α-cristobalite SiO$_2$(101) with a single-silanol density of 4.9 nm⁻², reaction O-SiH2(NEt2)* + H2O → O-SiH(NEt2)(OH)* + H2 (co-reactant's ligand exchange; following O-H* + SiH2(NEt2)2 → O-SiH2(NEt2)* + HNEt2; the grafted Si is bonded to one O of the surface), 1.63 nm² supercell / transition-state theory on HSE06-D3(BJ)//r2SCAN+rVV10 (remark: r2SCAN+rVV10 missed its lab check on barriers; a higher saddle may lie on the way) / log10 of the gas-surface reaction rate per available site (s⁻¹) at a reactant partial pressure of 1 Torr and 100 °C -10.0 / log10 of the gas-surface reaction rate per available site (s⁻¹) at a reactant partial pressure of 1 Torr and 200 °C -7.7 / log10 of the gas-surface reaction rate per available site (s⁻¹) at a reactant partial pressure of 1 Torr and 300 °C -6.2 / log10 of the gas-surface reaction rate per available site (s⁻¹) at a reactant partial pressure of 1 Torr and 400 °C -5.2 / log_10 k(100 °C) for barrier crossing by the adsorbed reactant (k in s⁻¹) -8.1 / log_10 k(200 °C) for barrier crossing by the adsorbed reactant (k in s⁻¹) -3.9